Calculated properties

r2SCAN run on ZrTi₂Ir₃ [No. 123] finished: interband ε2 (3 eV) = 22, interband ε2 (5 eV) = 15
r2SCAN run on Ni₂AgGa₂ [No. 127] finished: interband ε2 (0.5 eV) = 33, interband ε2 (0.75 eV) = 21, interband ε2 (1 eV) = 16, interband ε2 (1.25 eV) = 14, interband ε2 (1.5 eV) = 17, interband ε2 (2 eV) = 24
r2SCAN run on MgPtAl2 [Cmcm] finished: interband ε2 (0.5 eV) = 56, interband ε2 (0.75 eV) = 29, interband ε2 (1 eV) = 25, interband ε2 (1.25 eV) = 28, interband ε2 (1.5 eV) = 20, interband ε2 (2 eV) = 9.3
r2SCAN run on Hf₄Zr₃N₈ [No. 12] finished: interband ε2 (3 eV) = 4.5, interband ε2 (5 eV) = 4.4
r2SCAN run on ordered Zr₀.₅Ti₀.₅Zn₃ [No. 187] finished: interband ε2 (3 eV) = 14, interband ε2 (5 eV) = 16
r2SCAN run on SrLa₅Al₃ [No. 193] finished: interband ε2 (3 eV) = 8.3, interband ε2 (5 eV) = 4.7
r2SCAN run on Zr₁₀RhSnSb₄ [No. 97] finished: interband ε2 (3 eV) = 11, interband ε2 (5 eV) = 9.9
r2SCAN run on Pd₃Au₄Zn [No. 12] finished: interband ε2 (0.5 eV) = 91, interband ε2 (0.75 eV) = 60, interband ε2 (1 eV) = 38, interband ε2 (1.25 eV) = 28, interband ε2 (1.5 eV) = 23, interband ε2 (2 eV) = 16